DFT results

Formula; Case; Method; Remark; Result
aqueous reaction of HF with Si(NHSiH3)F2–NHSiH3 (a molecular model of silicon nitride) to cleave the Si–N linkage; with 3 extra explicit water molecules and 1 M etchant, via an associative route; PBE0-D3(BJ)/SMD//B3LYP-D4; "this method missed its lab check; the change with temperature is unreliable; ωB97M-V's Si-N barriers are far below those from measured etch rates"; log10 of the Eyring rate constant per bond (s⁻¹) at 80 °C and 1 M etchant 5.0
aqueous Si-Si bond oxidation reaction SiF3-SiH3 + H2O2 (cluster model of silicon); 3 extra explicit H2O, [etchant] = 1 M, multistep oxidation pathway; LC-ωPBE-D3(BJ)/SMD//B3LYP-D4; "this method missed its lab check; the change with temperature is unreliable"; log10 of the Eyring rate constant per bond (s⁻¹) at 80 °C and 1 M etchant -0.7
the aqueous cleavage of the P-O bond of PO(OH)2-OPO(OH)2 (a cluster model of phosphosilicate glass) by OH⁻; 3 further explicit waters, etchant at 1 mol/L, dissociative path; PBE0-D3(BJ)/SMD//B3LYP-D4; "this method missed its lab check; the change with temperature is unreliable"; log10 of the Eyring rate constant per bond (s⁻¹) at 80 °C and 1 M etchant -4.2
aqueous cleavage of the Si-O bond of Si(OH)-O at a corner of the cage Si4O6, whose other corners bear H (a cluster model of SiO2) by HF; with 3 extra explicit water molecules and 1 M etchant, via an associative route; ωB97M-V/C-PCM//B3LYP-D4; "this method missed its lab check; the change with temperature is unreliable"; log10 of the Eyring rate constant per bond (s⁻¹) at 80 °C and 1 M etchant 4.0
aqueous Si–N cleavage of the SiF3-N(SiH3)2 cluster model of SiN_x with water as the reactant and H2SO4 as the promoter; explicit solvation by 3 extra waters, 1 molar etchant in preassociated form, associative channel; r²SCAN-D4/SMD//B3LYP-D4; "this method missed its lab check; the change with temperature is unreliable; ωB97M-V's Si-N barriers are far below those from measured etch rates"; "log10(k_Eyring/s⁻¹) per bond at 80 °C with 1 mol/L pre-associated etchant 4.6; log10(k_Eyring/s⁻¹) per bond at 160 °C with 1 mol/L pre-associated etchant 4.3"
the aqueous cleavage of the Si-N bond of Si(OH)3-NHBH2 (a cluster model of SiBN) by HF; 3 further explicit waters, etchant at 1 mol/L, associative path; r²SCAN-D4/SMD//B3LYP-D4; "this method missed its lab check; the change with temperature is unreliable; ωB97M-V's Si-N barriers are far below those from measured etch rates"; log10 of the Eyring rate constant per bond (s⁻¹) at 80 °C and 1 M etchant 2.3
the aqueous cleavage of the In-O bond of InF2(H2O)-OIn(OH)2(H2O) (a cluster model of In2O3) by acid hydrolysis with H3O⁺; 3 further explicit waters, etchant at 1 mol/L, hydrolysis; r²SCAN-D4/SMD//B3LYP-D4; "this method missed its lab check; the change with temperature is unreliable; the metal has fewer neighbors than in many solids, so may react far more easily than its film; the metal may hold too few waters; ωB97M-V's barriers on metals are below measured ones; forms with a further bridge, which can be much lower, were left out"; "log10 of the Eyring rate constant per bond (s⁻¹) at 80 °C and 1 M etchant 5.6; log10 of the Eyring rate constant per bond (s⁻¹) at 160 °C and 1 M etchant 6.7"
the aqueous cleavage of the Si-O bond of Si(OH)3-OSiH3 (a cluster model of SiO2) by HF with H3O⁺; 3 further explicit waters, etchant at 1 mol/L, its parts already together, associative path; DLPNO-CCSD(T)/CBS//B3LYP-D4 plus ωB97M-V/SMD solvation; "this method missed its lab check; the change with temperature is unreliable"; log10(k_Eyring/s⁻¹) per bond at 80 °C with 1 mol/L pre-associated etchant 0.8
oxidative attack of Br2 on the In–As bond of the In(OH)2(H2O)–AsH2 cluster model of InAs in water; 3 extra explicit H2O, [etchant] = 1 M, multistep oxidation pathway; r²SCAN-D4/SMD//B3LYP-D4; "this method missed its lab check; the change with temperature is unreliable; another path, with a much lower barrier, may be taken instead; rough, as its top isn't a saddle; the metal has fewer neighbors than in many solids, so may react far more easily than its film; the metal may hold too few waters; ωB97M-V's barriers on metals are below measured ones"; log10 of the Eyring rate constant per bond (s⁻¹) at 80 °C and 1 M etchant 9.4
the aqueous cleavage of the Si-O bond of Si(OSiH3)(OH)2-OSiH3 (a cluster model of SiO2) by F⁻ with NH4⁺; 3 further explicit waters, etchant at 1 mol/L, its parts already together, associative path; r²SCAN-D4/SMD//B3LYP-D4; "this method missed its lab check; the change with temperature is unreliable"; log10(k_Eyring/s⁻¹) per bond at 80 °C with 1 mol/L pre-associated etchant 2.5
aqueous reaction Si(NH2)2(OH)-N(SiH3)2 + OH⁻ (Si–N scission, SiN_x cluster model); with 3 extra explicit water molecules and 1 M etchant, via an associative route; ωB97M-V/C-PCM//B3LYP-D4; "this method missed its lab check; the change with temperature is unreliable; ωB97M-V's Si-N barriers are far below those from measured etch rates"; log10 of the Eyring rate constant per bond (s⁻¹) at 80 °C and 1 M etchant 2.8
aqueous Si–N cleavage of the Si(NH2)2F-NHSiH3 cluster model of SiN_x with water as the reactant and NH3 as the promoter; with 3 extra explicit water molecules and 1 M etchant, via an associative route; LC-ωPBE-D3(BJ)/SMD//B3LYP-D4; "this method missed its lab check; the change with temperature is unreliable; probably overstates the barrier, as another protonated group would leave first; another path, with a much lower barrier, may be taken instead; ωB97M-V's Si-N barriers are far below those from measured etch rates"; log10 of the Eyring rate constant per bond (s⁻¹) at 80 °C and 1 M etchant 3.8